Calculated properties

Compound & System & Method & Remark & Result \\
\hline
TS for the homogeneous vapor-phase exchange of ligands that converts Ta(CH$_{3}$O)$_{2}$(CH$_{3}$)$_{3}$ and Al(CH$_{3}$)$_{3}$ into Ta(CH$_{3}$O)(CH$_{3}$)$_{4}$ and Al(CH$_{3}$O)(CH$_{3}$)$_{2}$ & singlet-state reaction & ωB97X-D3(BJ) & - & magnitude of the imaginary wavenumber 91 cm^-1; Hirshfeld charge of the first reactant fragment 0.13 e \\
TS for the homogeneous vapor-phase exchange of ligands that converts BBr$_{3}$ and GeH$_{4}$ into BHBr$_{2}$ and GeH$_{3}$Br & singlet-state reaction & ωB97X-D3(BJ) & - & magnitude of the imaginary wavenumber 205 cm^-1; boron–germanium interatomic distance for the additional bond joining the reactants 2.58 angstrom; Mayer bond order of the additional B–Ge bond between the two reactants 0.17; Hirshfeld charge of the first reactant fragment -0.25 e \\
transition state of the gas-phase abstraction Ti(N(CH3)2)2Cl2 + H → Ti(N(CH3)2)2Cl + HCl & reaction path with spin multiplicity 2 & ωB97X-D3(BJ) & - & magnitude of the imaginary wavenumber 2386 cm^-1; titanium–hydrogen interatomic distance for the additional bond joining the reactants 3.30 angstrom; Mayer bond order of the additional Ti–H bond between the two reactants 0.19; Hirshfeld charge of the first reactant fragment 0.00 e; net unpaired spin population on the atoms from the first reactant 0.57 \\
transition state of the gas-phase reaction Ru(acac)2(CO)2 + C6H5OH → Ru(OC6H5)(acac)(CO)2 + Hacac & singlet path; second reactant: a molecular model of a phenolic hydroxyl; surface modeled: an oxidised carbon mask, or a resist; Hacac: acetylacetone (enol), acac: acetylacetonate & ωB97X-D3(BJ) & - & magnitude of the imaginary wavenumber 406 cm^-1; Hirshfeld charge of the first reactant fragment 0.13 e \\
transition state of the gas-phase protolysis Ir(CH2CHCHCH2)Cp + HI → Ir(CH2CHCHCH2)I + CpH & singlet-state reaction & ωB97X-D3(BJ) & - & magnitude of the imaginary wavenumber 227 cm^-1; Hirshfeld charge of the first reactant fragment 0.59 e \\
second transition state in the aqueous cleavage of the Sn-O bond of Sn(OH)3-OGa(OH)2(H2O) (a cluster model of an oxide of In, Ga, Zn or Sn, such as IGZO or ITO) by HF with H3O⁺ & 3 further explicit waters, etchant at 1 mol/L, its parts already together, a path on which the metal first binds the new group; at this point: 2 H transfers & B3LYP-D4/C-PCM & - & magnitude of the imaginary wavenumber 518 cm^-1 \\
the transition state of the gas-phase ligand exchange SiBr4 + Ga(CH3)3 → SiBr3CH3 + Ga(CH3)2Br & singlet path & ωB97X-D3(BJ) & - & magnitude of the imaginary wavenumber 206 cm^-1; Hirshfeld charge of the first reactant fragment -0.01 e \\
transition state of the gas-phase abstraction TiCpCl3 + SiCl3 → TiCpCl2 + SiCl4 & reaction path with spin multiplicity 2 & ωB97X-D3(BJ) & - & magnitude of the imaginary wavenumber 34 cm^-1; titanium–silicon interatomic distance for the additional bond joining the reactants 3.28 angstrom; Mayer bond order of the additional Ti–Si bond between the two reactants 0.20; Hirshfeld charge of the first reactant fragment 0.02 e; net unpaired spin population on the atoms from the first reactant 0.27 \\
the transition state of the gas-phase oxidative addition Ru(acac)2(CO) + N2H4 → Ru(acac)2(NH2)2(CO) & singlet path, step 1 of 2; acac: acetylacetonate & ωB97X-D3(BJ) & spin-contaminated & magnitude of the imaginary wavenumber 217 cm^-1; Hirshfeld charge of the first reactant fragment -0.29 e \\
TS of the protolysis Si(OCH$_{3}$)$_{2}$(OH)$_{2}$(g) + H$_{2}$O(g) → Si(OCH$_{3}$)(OH)$_{3}$(g) + CH$_{3}$OH(g) & singlet-state reaction & ωB97X-D3(BJ) & - & magnitude of the imaginary wavenumber 830 cm^-1; Hirshfeld charge of the first reactant fragment -0.02 e \\
TS of the protolysis Ta(NH$_{2}$)Br$_{4}$(g) + NH$_{3}$(g) → Ta(NH$_{2}$)$_{2}$Br$_{3}$(g) + HBr(g) & elementary reaction 1 of 2 in the spin-singlet route & ωB97X-D3(BJ) & - & magnitude of the imaginary wavenumber 79 cm^-1; Hirshfeld charge of the first reactant fragment -0.21 e \\
TS of the protolysis SiHCl(OCH$_{3}$)$_{2}$(g) + CH$_{3}$OH(g) → SiH(OCH$_{3}$)$_{3}$(g) + HCl(g) & singlet-state reaction & ωB97X-D3(BJ) & - & magnitude of the imaginary wavenumber 98 cm^-1; Hirshfeld charge of the first reactant fragment -0.28 e \\